Computed values

compound & case & theory & remark & out-of-plane IR intensity per cell [km/mol] \\
\hline
α-cristobalite SiO$_{2}$(101) surface with 4.9 single silanol groups per nm² & band of the antisymmetric deformation of CH3 bonded to Si (6 modes per cell) at the reacting site before the step O-SiMe3* + SiCl4 → O-SiCl3* + SiMe3Cl (earlier: SiMe3(NMe2) binds at O-H and loses NMe2 as HNMe2), lateral cell size 1.6 nm² & r2SCAN+rVV10 & not checked against measurements & 9.4 \\